DFT results

crystal; symmetry; case; functional; remark; result
bare Cu(111); -; "N atom (in C8H24N4Ta; bonded to 2 C and Ta; one of 4 alike) of the adsorbed product of the step Ta(NMe2)5 → Ta(NMe2)4* + NMe2*, coverage 1.14 per nm²"; PBEsol ΔSCF on r2SCAN+rVV10 geometries; "not checked against measurements; the product may have lower forms; the hole is probably overscreened in this small cell"; core-level N 1s binding-energy shift (relative to N bonded to 2 C and Ta in gaseous Ta(NMe2)5, a mean over 5 such atoms, after adding the adsorbate-free surface's work function) 0.96 eV
saddle point for H migration into the Al/Ru-terminated (110) surface of RuAl; -; H adlayer at 10.5 atoms nm⁻², 8 per cell, its weakest-bound atom between the most stable site no deeper than 2.15 Å and the most stable site 2.15–4.3 Å deep, other adatoms left on the surface; rev-vdW-DF2; -; "maximal host-lattice displacement u_max produced jointly by all H atoms in the cell 0.25 Å; substrate deformation energy per supercell caused by all its H atoms 0.54 eV"
(101) surface of α-cristobalite SiO2 with 4.9 Q³ silanols/nm²; -; "band of the Hf-O stretch of O bonded to C and Hf (the lower in wavenumber of 2 such; one mode per cell) at the reacting site after the step O-H* + Hf(OEt)4 → O-Hf(OEt)3* + EtOH, in-plane cell area of 1.6 nm²"; DFT-PBEsol; "such values missed their lab check in r2SCAN+rVV10; the product may have lower forms"; harmonic frequency 514 cm-1
indium zinc oxide (amorphous, 2 In per 1 Zn); -; O atom (neighbours In at 2.13 Å (which has 5 O), In at 2.14 Å (5 O), In at 2.14 Å (5 O), In at 2.38 Å (6 O)), defect-free, quenched sample 7, rearranged to a lower-energy structure, broadened by 1 eV, energy axis aligned to the experimental ZnO peak; r2SCAN with a full core hole; "such values missed their lab check; a learned potential made the glass"; "O K-edge absorption onset at a cross section of 0.25 Mb 531.69 eV; O K-edge XAS centroid (528–548 eV) 538.24 eV; photon energy of the 1st of 4 absorption maxima at the oxygen K edge 533.4 eV; O K-edge absorption peak energy (2nd of 4 peaks) 535.7 eV; E_peak (O K-edge absorption, peak 3 of 4) 537.7 eV; oxygen K-edge absorption peak energy (4th of 4 peaks) 545.3 eV"
cubic BN (F-43m) with Se on 6.25% of the N sites (5.3×10²¹ cm⁻³); -; periodic array of neutral dopants, at the undoped r2SCAN lattice, no spin-orbit coupling; DFT-r2SCAN; not checked against measurements; cell volume times rms matrix element of the dopant potential between conduction states separated by 1.74 Å⁻¹ and lying 0.00 eV from the band edge 46 eV Å³
surface reaction Ru(acac)2(CO)2* -> Ru(CH3C(O)CHC(CH2)O)(acac)(CO)2* + H* on the (10-15) surface of Ru precovered with 4.1 CH3 per nm²; -; 1.69 nm² cell, acac: acetylacetonate; harmonic transition-state theory on RPBE//rev-vdW-DF2; "any barrier to entering the layer is left out; may be too fast, as any rise to the separated fragments isn't counted"; log₁₀ of the reaction probability per gas-surface collision at 300 °C, without blocking by the layer -34.9
monoclinic HfO2; P21/c; Si on Hf's site next to interstitial H, net spin 0 μB at charge +1 and 1 μB at charge 0; DD-r2SCAN; "one charge is never the lowest (negative U); the host also self-traps holes; such values missed their lab check"; photon energy of vertical emission on hole capture at charge 0, if radiative 1.85 eV
tetragonal (P42/nmc) Hf0.5Zr0.5O2:Sr with Sr at a cation-site fraction of 6.25% and compensating V_O at an O-site fraction of 3.12%; -; epitaxially strained to the (001) plane of the polar phase at +2% biaxial strain, in its own lowest-energy orientation, single Hf15Zr15Sr2O62 SQS; DFT (LDA); "the same calculation in r2SCAN+rVV10 missed its lab check; the tetragonal cell is distorted, and is tetragonal only on average"; "mean static dielectric constant at fixed strain 30.3; static ε^S33 in the film frame, with the fourfold axis in the film plane 33.7; minimum principal static dielectric constant (clamped, constant strain) 25.3; middle principal static relative permittivity at fixed strain 29.7; largest eigenvalue of the static dielectric tensor at fixed strain 36.0"
second transition state (TS2) of Ga–P bond oxidation by H2O2 in water, Ga(OH)2(H2O)–PH2 GaP model cluster; -; "3 further explicit waters, etchant at 1 mol/L, multistep oxidation; at this point: H transfer"; B3LYP-D4/C-PCM; -; "internuclear distance of the scissile Ga–P bond to the leaving group 2.366 Å; magnitude of the imaginary vibrational frequency 1111 cm-1"
Ge dangling bond back-bonded to three Ge atoms near the GeO2/Ge(110) interface; -; z = 0.9 Å into Ge, with z = 0 at interface 1; DFT-r2SCAN; "one site in one model; shallow levels aren't counted"; q for all EF within the Ge band gap -1 e
reaction Ni(cyclo[CCHCHCHCH])(Cp)* → Ni(Cp)* + cyclo[CCHCHCHCH]* on Ni-terminated δ-Ni2Si(100) (axes b < a < c); -; -; harmonic transition-state theory on rev-vdW-DF2; "this method missed its lab check on barriers; an adsorbate's ring lies on the surface, and has nearly left its metal"; "base-10 logarithm of the forward reaction rate constant in s⁻¹ at 200 °C 7.0; base-10 logarithm of the forward reaction rate constant in s⁻¹ at 300 °C 8.1; base-10 logarithm of the forward reaction rate constant in s⁻¹ at 400 °C 8.8"
amorphous InGaZnO_x (In/Ga/Zn molar ratio 3/1/1); -; "O atom (bonded to 3 In and 1 Zn; to 2 In and 1 Zn without the defect; 1.91 Å from the defect) at an O vacancy with one H 3.6 Å away (charge -1; as H on metal; the missing O was bonded to 2 In and 1 Zn; the metals nearest to the vacant site are In at 1.6 Å, In at 2.1 Å, In at 2.2 Å, Zn at 2.6 Å and Zn at 3.1 Å)"; HSE06 on r2SCAN geometries; "such values missed their lab check; a learned potential made the glass; it may ionize in a larger cell; metals trap two of the electrons, and in HSE06 such forms are almost never as stable as charge +1"; ¹⁷O QCC (C_Q) 3.79 MHz